{"formula": "AlAu3Ca2Ga4", "sg": "C222, #21", "xc": "r2SCAN meta-GGA", "lattice constant a [Å]": 5.882, "lattice constant b [Å]": 5.886, "lattice constant c [Å]": 11.47}
{"formula": "GaS(100) surface", "sg": "Pnnm, #58", "case": "10.4 Å thin film", "xc": "AM05", "remark": "doubtful: it includes the strain energy of another functional's geometry", "surface energy [J/m²]": 0.08}
{"formula": "ordered Hg0.5Zn0.5S(010) surface", "sg": "Pmc2_1, #26", "case": "13.8 Å thin film", "xc": "HSEsol", "ionization potential [eV]": 6.31}
{"formula": "ordered Ge3.5Si3.5C", "sg": "Cm, #8", "case": "neutral Si_i, cell size N_atoms = 32", "xc": "optB88-vdW", "calculated gap between filled and empty levels [eV]": 0.000}
{"formula": "AuC2Li(11-20) surface", "sg": "P-6m2, #187", "case": "9.4 Å thin film", "xc": "r2SCAN meta-GGA", "surface energy [J/m²]": 0.33}
{"formula": "Sn2S3Te", "case": "sheet", "xc": "HSE06 hybrid DFT", "calculated widest gap near the Fermi level [eV]": 0.534, "calculated gap between filled and empty levels [eV]": 0.534}
{"formula": "SnGe7Si4", "sg": "Pm", "case": "neutral Si-on-Ge antisite (site 1 of 7), 24-atom cell", "xc": "M06-2X", "calculated widest gap near the Fermi level [eV]": 2.793, "calculated gap between filled and empty levels [eV]": 2.793}
{"formula": "Cd3S2Te(10-10) surface", "sg": "P6_3mc, #186", "case": "3.7 Å thin film", "xc": "r²SCAN+rVV10", "ionization potential [eV]": 5.31}
{"formula": "CHf2Sn(11-20) surface", "sg": "R3m, #160", "case": "6.6 Å thin film", "xc": "HSEsol", "work function [eV]": 3.66}
{"formula": "CdMgSSe(010) surface", "sg": "Cm, #8", "case": "10.4 Å thin film", "xc": "DFT (PBEsol)", "ionization potential [eV]": 6.09}
{"formula": "NiRhVZn(110) surface", "sg": "P4mm, #99", "case": "5.7 Å thin film", "xc": "r2SCAN meta-GGA", "surface energy [J/m²]": 2.19}
{"formula": "hexagonal H3O3Y(0001) surface", "case": "8.7 Å thin film", "xc": "HSE12s", "electron affinity [eV]": 1.09}
{"formula": "BaO8Tl2W2", "sg": "R-3m, #166", "xc": "r2SCAN meta-GGA", "volume [Å³ per atom]": 18.2}
{"formula": "Pd3PtSb", "sg": "C2/m, #12", "case": "In_Pd (next to 6 Pd, 1 Pt and 5 Sb), 1 in every 18 substituted", "xc": "r2SCAN meta-GGA", "density of states within about 0.4 eV of the Fermi level [states/eV per atom]": 0.579}
{"formula": "IrO5SrZn", "sg": "C2/c, #15", "xc": "DFT (PBEsol)", "density of states within about 0.4 eV of the Fermi level [states/eV per atom]": 0.605, "spin polarisation near the Fermi level [%]": -4.80, "largest spin moment on one atom [μB]": 0.549}
{"formula": "AlCoNiTa(110) surface", "sg": "F-43m, #216", "case": "6.3 Å thin film", "xc": "HSE06 hybrid DFT", "density of states within about 0.2 eV of the Fermi level [states/eV per atom]": 0.313}